Calculated properties

With r2SCAN meta-GGA, we obtain for C20H16F8I4O4 [P-1] a r2SCAN Eg w/o SOC of 3.80 eV.
With r2SCAN + spin-orbit coupling, we obtain for BaMgH4 [Cmcm, orthorhombic] a band gap Eg including spin-orbit coupling (r2SCAN) of 2.82 eV.